formula, system, method, remark, Bader charge of the molecule [e], bond length in the molecule [Å], largest displacement of an atom of the glass [Å], strain energy of the glass [eV]
glassy TiSi2O6, "one N2 molecule, at one cell's bottleneck, in a ring of 2 Ti, 4 Si and 6 O atoms, centred 2.24 Å from the nearest atom of the undisturbed glass, closest contact N to O 2.55 Å, at the transition state", r2SCAN+rVV10, a learned potential made the glass; bonds of the glass change, -0.04, 1.114, 0.73, 0.37
"a-SiOₓ (x = 1.75, Si40O70 model)", "one HF molecule, at one cell's bottleneck, in a ring of 8 Si and 7 O atoms, centred 2.48 Å from the nearest atom of the undisturbed glass, closest contact H to O 1.66 Å, at the transition state", r2SCAN+rVV10, the glass is a bond-switching model, -0.04, 0.948, 0.19, 0.11